First-principles data

Formula & Space group & System & Method & Remark & Harmonic average of the effective mass of holes over crystal directions [m_0] \\
\hline
HfGeO$_{4}$ & P321, No. 150 & at p = 0.5 GPa & r2SCAN meta-GGA & doubtful & 3.535 \\
ZrSi$_{2}$N$_{4}$ & R3m, No. 160 & - & r2SCAN+rVV10 & doubtful & 0.912 \\
ordered Ge$_{0.5}$Si$_{0.5}$O$_{2}$ & Cc, No. 9 & - & r2SCAN meta-GGA & doubtful & 7.167 \\
Rb$_{4}$ZnPAs & R3m, No. 160 & - & r2SCAN meta-GGA & - & 2.016 \\